Simulation summary

transition-state theory on r2SCAN+rVV10 gives one H2O molecule in a-Al₂SiO₅ (diffusion bottleneck of a single cell, in an Al4Si2O6 ring, centered 1.58 Å from the closest atom of the guest-free glass, closest contact d(H–O) = 1.35 Å) (remark: not checked against measurements; a learned potential made the glass; for the intact gas, which may also react with the glass; a lower path may be missing; uncertain by an order of magnitude or more; a real film may be far more permeable) a log10 of that cell's dilute-gas permeability in mol/(m s Pa) at 200 °C of -32.6, a log10 of that cell's dilute-gas permeability in mol/(m s Pa) at 400 °C of -27.8 and a log10 of that cell's dilute-gas permeability in mol/(m s Pa) at 900 °C of -22.7.